DFT results

gaseous TaCl(OMe)⁺, triplet, cation of: chloro(methoxo)tantalum / ωB97X-D3(BJ) / Hirshfeld charge q(Ta) 0.94 e / Hirshfeld charge q(Cl) -0.02 e / net Hirshfeld charge on the methoxide ligand 0.09 e / Hirshfeld spin population ρ_spin(Ta) 1.93 / Hirshfeld spin population ρ_spin(Cl) 0.05 / Hirshfeld spin population on the methoxo ligand 0.02
GaP (gallium(III) phosphide), gallium interstitial (Ga_i), charge 0, spin 1/2, about Cs symmetry / r²SCAN on HSE06 geometries (remark: this charge is never the stable one; the state is in doubt) / total net spin on gallium atoms 0.65 electrons / total net spin on phosphorus atoms 0.35 electrons